Computed values

* gaseous AlH(iBu), name: hydrido(isobutyl)aluminium: B2GP-PLYP-D3(BJ)//ωB97X-D3(BJ) (remark: not checked against measurements) vertical ionization potential 7.07 eV, vertical EA 0.51 eV, electron affinity E(optimized neutral) − E(optimized anion) 0.93 eV, VDE (anion) 1.20 eV